First-principles data

Si-Si bond-cleavage reaction of Si(OH)3-SiH2PH2 with OH⁻ in aqueous medium (P-doped Si cluster model), 3 additional explicit H₂O, etchant at 1 mol L⁻¹, associative reaction path by ωB97M-V/SMD//B3LYP-D4 (remark: this method missed its lab check) => maximum Gibbs energy rise from the reactants or any minimum to a later transition state at 25 °C 52.2 kJ mol⁻¹, log10(k_Eyring/s⁻¹) per bond at 25 °C with 1 mol/L etchant 3.7, log10 of the bimolecular Eyring rate constant per bond (L mol⁻¹ s⁻¹, 25 °C, dilute limit) 6.7
α-cristobalite SiO2(101) with 4.9 single silanols per nm², C atom (in C8H19HfN2O2; bonded to 2 O and C) of the adsorbed product of the step O-Hf(NEtMe)3* + AcOH → O-Hf(NEtMe)2(OAc)* + HNEtMe (earlier: Hf(NEtMe)4 binds at O-H and loses NEtMe as HNEtMe), coverage 0.61 per nm² by r²SCAN on r²SCAN+rVV10 geometries (remark: the product may have lower forms; less sure, as electrons probably drifted into a level that the hole pulls down) => Bader atomic charge q(C) in the core-hole final state, hole charge counted 0.40 e, adsorbate's uptake of Bader electrons in response to core ionisation (overstates the charge transfer) 0.10
Nb migration along the hcp Ru (11-22)[1-100] symmetric tilt GB by RPBE (remark: the same calculation in r2SCAN missed its lab check) => substitutional Nb energy relative to the most stable Nb site there 0.00 eV, energy of the Nb–vacancy complex on Ru sites above the most stable Nb configuration there 1.89 eV
bond-breaking step N2H4* → NH2NH* + H* on chlorine-precovered molybdenum (110), 5.3 Cl nm⁻², slab cell with a surface area of 1.12 nm² by rev-vdW-DF2 (remark: this method missed its lab check on clean surfaces' barriers; the layer rearranges into a higher form than its reference, and a lower one may exist) => Ea from the adsorbed reactant 0.69 eV, activation energy of the reverse reaction from the separately adsorbed products 1.59 eV, ΔETS relative to the clean surface (gas-phase reference for both) 0.38 eV
otherwise H-terminated Si(110), reaction Ge2H5* + H* → GeH2* + GeH4(g) (elimination from an adsorbed fragment; the group's GeH3 leaves with the other site's H, and its Ge atom bonds to that site) at two bonded surface atoms (Ge-Ge2H5 and Ge-H), A_cell = 1.25 nm² by transition-state theory on HSE06-D3(BJ)//r²SCAN+rVV10 with a ωB97M-V cluster correction (remark: not checked against measurements; the saddle may be that of another motion; this method's largest rise lies between other states) => common logarithm of the barrier-crossing rate coefficient in s⁻¹ at 400 °C -2.5, common logarithm of the barrier-crossing rate coefficient in s⁻¹ at 600 °C 1.5, common logarithm of the barrier-crossing rate coefficient in s⁻¹ at 800 °C 3.9, common logarithm of the barrier-crossing rate coefficient in s⁻¹ at 1000 °C 5.6
Zn in place of one Ni atom 1.4 Å below the Al-terminated NiAl(100) surface by rev-vdW-DF2 (remark: this method missed its lab check on pure metals) => segregation energy E_seg with respect to the same type of site at a depth of 4.3 Å (negative if this site is favoured) -0.07 eV
gas-phase ligand exchange Ir(acac)(cod) + BCl3 → Ir(cod)Cl + BCl2OC(CH3)(CHC(CH3)(O)), acac: acetylacetonate, cod: 1,5-cyclooctadiene by ωB97X-D3(BJ) => entropy of the singlet transition state for step 2 of 2 relative to the separated reactants at 298 K and 1 bar -181.6 J/(mol K), ΔZPE‡ relative to separated reactants (singlet path, step 2 of 2) 2.6 kJ mol⁻¹
MgO, N–B defect pair (N_O–B_Mg), q = -2, C_4v by PBEsol at r²SCAN's lattice => bond length r(B–N) in the defect centre 1.351 Å